SiH2CH3 adsorbed on Mo(110) | rev-vdW-DF2 | Bader charge on the adsorbate (net) -0.47 e | adsorption-induced work function shift Δφ for a surface area of 1.12 nm² per adsorbate -0.41 eV | top harmonic vibrational frequency of the adsorbed species 3034 1/cm